With DFT (r2SCAN), we obtain for a neutral vacancy on the O sublattice in HfLi2MgO4 (space group P2/c, No. 13) (O-rich conditions) an E_form of 7.14 eV. Calculations on a neutral O vacancy in La2TiVO6 (space group P21/c) (O-rich) with DFT (r2SCAN) yield an E_form of 5.91 eV. With r2SCAN+U, we obtain for a neutral vacancy on the O sublattice in Bi7O24Te2W2Y (space group P1, No. 1) (O-rich conditions) an E_form of 1.46 eV. With DFT (r2SCAN), we obtain for a neutral N vacancy in Li2TiN2 (space group P42/nmc) (N-rich) an E_form of 4.08 eV. Calculations on a neutral Ag vacancy in BaAgScTe3 (space group Cmcm) (Ag-rich) with DFT (r2SCAN) yield an E_form of 0.29 eV. With r2SCAN+U, we obtain for a neutral vacancy on the Sn sublattice in K18Ni10O40Sn11 (space group P1, No. 1) (Sn-rich conditions) an E_form of 1.35 eV. With DFT (r2SCAN), we obtain for a neutral vacancy on the In sublattice in In2N5Ti4V2 (space group P-3m1, No. 164) (In-rich conditions) an E_form of 0.49 eV. With r2SCAN+U, we obtain for a neutral O vacancy in Ca3CoAs4O14 (space group C2) (O-rich) an E_form of 2.56 eV. With DFT (r2SCAN), we obtain for a neutral vacancy on the Ta sublattice in double perovskite AlO6Sr2Ta (space group Fm-3m, No. 225) (Ta-rich conditions) an E_form of 17.48 eV. With DFT (r2SCAN), we obtain for a neutral vacancy on the Se sublattice in S3SeSnSr3 (space group Cm, No. 8) (Se-rich conditions) an E_form of 3.72 eV. With DFT (r2SCAN), we obtain for a neutral vacancy on the Nb sublattice in Nb4O5 (space group P42/nmc, No. 137) (Nb-rich conditions) an E_form of 4.18 eV. With DFT (r2SCAN), we obtain for a neutral O vacancy in ThGeO4 (space group I41/a) (O-rich) an E_form of 4.34 eV. With DFT (r2SCAN), we obtain for a neutral vacancy on the Sc sublattice in B2 AlSc (Sc-rich conditions) an E_form of 1.37 eV. With DFT (r2SCAN), we obtain for a neutral vacancy on the Cu sublattice in CuHf3InPd2Sn2 (space group P3m1, No. 156) (Cu-rich conditions) an E_form of 2.02 eV. With DFT (r2SCAN), we obtain for a neutral vacancy on the O sublattice in Ba7Bi4Lu4O24Rb (space group P-43m, No. 215) (O-rich conditions) an E_form of 0.10 eV. With DFT (r2SCAN), we obtain for a neutral vacancy on the Pt sublattice in Mg24Pt16Zn9 (space group R3m, No. 160) (Pt-rich conditions) an E_form of 0.26 eV. Calculations on a neutral vacancy on the Ag sublattice in Ag2Cl8MnNa4 (space group Pmmm, No. 47) (Ag-rich conditions) with r2SCAN+rVV10 yield an E_form of 0.49 eV. With DFT (r2SCAN), we obtain for a neutral vacancy on the Sc sublattice in InSc (space group Pm-3m, No. 221) (Sc-rich conditions) an E_form of 0.70 eV. Calculations on a neutral vacancy on the Ag sublattice in AgBiK4Se (space group Imma, No. 74) (Ag-rich conditions) with r2SCAN+rVV10 yield an E_form of 0.92 eV. With DFT (r2SCAN), we obtain for a neutral vacancy on the N sublattice in CaHf2Li2N4 (space group R-3m, No. 166) (N-rich conditions) an E_form of 4.03 eV. With r2SCAN+D4, we obtain for a neutral vacancy on the Se sublattice in AuPtSe4 (space group P2/m, No. 10) (Se-rich conditions) an E_form of 0.78 eV. Calculations on a neutral In vacancy in Ba5In3HfTa3O18 (space group P1) (In-rich) with DFT (r2SCAN) yield an E_form of 0.41 eV. With r2SCAN+rVV10, we obtain for a neutral In vacancy in CuIn5Se4S4 (space group F-43m) (In-rich) an E_form of 2.95 eV. Calculations on a neutral vacancy on the Se sublattice in Hf9SeW4 (space group P63/mmc, No. 194) (Se-rich conditions) with DFT (r2SCAN) yield an E_form of 3.50 eV. Calculations on a neutral Ga vacancy in TaMo2Ga2B4 (space group Pmma) (Ga-rich) with DFT (r2SCAN) yield an E_form of 0.14 eV. Calculations on a neutral vacancy on the O sublattice in Ir2KO12Sr3Ta2 (space group P42/n, No. 86) (O-rich conditions) with DFT (PBEsol) yield an E_form of 4.35 eV. With DFT (r2SCAN), we obtain for a neutral vacancy on the Tb sublattice in MnSe4Tb2 (space group Pnma, No. 62) (Tb-rich conditions) an E_form of 8.13 eV. Calculations on a neutral vacancy on the Cu sublattice in Ag2CuTaTe4 (space group P-42m, No. 111) (Cu-rich conditions) with DFT (r2SCAN) yield an E_form of 0.98 eV. With r2SCAN+rVV10, we obtain for a neutral vacancy on the S sublattice in S6SbSc3 (space group P-3, No. 147) (S-rich conditions) an E_form of 2.37 eV. Calculations on a neutral vacancy on the O sublattice in BaGdO2 (space group R-3m, No. 166) (O-rich conditions) with DFT (r2SCAN) yield an E_form of 6.84 eV. Calculations on a neutral vacancy on the O sublattice in As4HfO20Sc4Si (space group I41/a, No. 88) (O-rich conditions) with DFT (r2SCAN) yield an E_form of 2.52 eV. With DFT (PBEsol), we obtain for a neutral vacancy on the C sublattice in CInTiV (space group P63mc, No. 186) (C-rich conditions) an E_form of 3.31 eV.